DFT results

We ran r2SCAN on a substitutional N impurity at the O site paired with H at an interstitial site in cuprite Cu2O (charge 0, Cs symmetry, local vibrational mode: the highest of 5, mainly a stretch of N-H) (remark: the structure may be metastable in r2SCAN) and found that its KE(defect H)/KE(mode) is 0.94, its KE(defect N)/KE(mode) is 0.07 and its angle between ⟨100⟩ and the displacement of the defect H atom is 18 deg.
When a substitutional B impurity at the Be site paired with H at an interstitial site in α-BeO (charge 0, Cs symmetry, local vibrational mode: the 3rd highest of 3, a bend or wag of H across its bond to B) is calculated with r2SCAN, the KE(defect H)/KE(mode) is 0.95, the modal KE fraction (O neighbour, 1.51 Å from defect B) is 0.03 and the vibration angle of the defect's H atom with respect to the c-axis is 20 deg.
We ran r2SCAN on Na on In's site in bixbyite In2O3 (space group Ia-3) (charge -2, S6 symmetry, local vibrational mode: the only one, 2-fold degenerate, in a phonon gap) (remark: may lie within the host's longitudinal optical band) and found that its KE(defect Na)/KE(mode) is 0.50.
We ran r2SCAN on a substitutional Y impurity at the Al site paired with a N interstitial in wurtzite AlN (space group P6_3mc) (charge -1, Cs symmetry, local vibrational mode: the 2nd highest of 2, mainly a stretch of Al-N) (remark: may lie within the host's longitudinal optical band) and found that its KE(defect N)/KE(mode) is 0.31, its modal KE fraction (N neighbor, 1.49 Å from defect N) is 0.31, its modal KE fraction (Al neighbour, 1.75 Å from defect N) is 0.10, its fraction of the mode's kinetic energy on a nearby Al atom is 0.10 and its vibration angle of the defect's N atom with respect to the c-axis is 68 deg.
We ran r2SCAN on a substitutional B impurity at the Ga site paired with Be at an interstitial site in hexagonal GaN (charge +2, Cs symmetry, local vibrational mode: the 9th highest of 13, in a phonon gap) and found that its KE(defect B)/KE(mode) is 0.02 and its fraction of the mode's kinetic energy on a Ga atom 2.45 Å from the defect's Be atom is 0.02.
When Al at a substitutional site paired with N at a substitutional site in Si-I (charge -1, Cs symmetry, local vibrational mode: the highest of 2) is calculated with r2SCAN, the KE(defect N)/KE(mode) is 0.78, the fraction of the mode's kinetic energy on a Si atom 1.80 Å from the defect's N atom (larger fraction of 2 such atoms) is 0.11, the kinetic energy fraction of the mode localized on the smaller contributor of the 2 Si neighbors at 1.80 Å from the defect N is 0.10 and the angle between ⟨110⟩ and the displacement of the defect N atom is 2 deg.
When B at a substitutional site paired with F at an interstitial site in diamond-cubic Ge (at the measured lattice, charge 0, Cs symmetry, local vibrational mode: the 4th highest of 4) is calculated with r2SCAN, the KE(defect F)/KE(mode) is 0.61, the KE(defect B)/KE(mode) is 0.25, the fraction of the mode's kinetic energy on a Ge atom 1.98 Å from the defect's F atom is 0.05, the fraction of the mode's kinetic energy on a Ge atom 2.13 Å from the defect's B atom (larger fraction of 2 such atoms) is 0.03, the kinetic energy fraction of the mode localized on the smaller contributor of the 2 Ge neighbors at 2.13 Å from the defect B is 0.03 and the angle between ⟨111⟩ and the displacement of the defect F atom is 4 deg.
We ran r2SCAN on a substitutional N impurity at the P site paired with a substitutional Si impurity at the Ga site in zinc blende GaP (space group F-43m) (charge 0, C3v symmetry, local vibrational mode: the highest of 2, shared by the defect's N and Si) and found that its KE(defect N)/KE(mode) is 0.65, its KE(defect Si)/KE(mode) is 0.33 and its angle between ⟨111⟩ and the displacement of the defect N atom is 0 deg.
We ran r2SCAN on a substitutional N impurity at the As site paired with a vacant Ga site in zinc blende GaAs (space group F-43m) (charge -1, C3v symmetry, local vibrational mode: the highest of 2, 2-fold degenerate) (remark: the ground state's spin is unsure; the cell may be too small) and found that its KE(defect N)/KE(mode) is 0.92, its kinetic energy fraction of the mode localised on the largest contributor of the 3 Ga neighbours at 1.93 Å from the defect N is 0.03, its kinetic energy fraction of the mode localized on the 2nd largest contributor of the 3 Ga neighbors at 1.93 Å from the defect N is 0.03 and its kinetic energy fraction of the mode localised on the 3rd largest contributor of the 3 Ga neighbours at 1.93 Å from the defect N is 0.03.
We ran r2SCAN on a substitutional Ga impurity at the Al site paired with H at an interstitial site in theta-Al2O3 (space group C2/m) (charge -1, C1 symmetry, local vibrational mode: the 2nd highest of 3) and found that its KE(defect H)/KE(mode) is 0.97.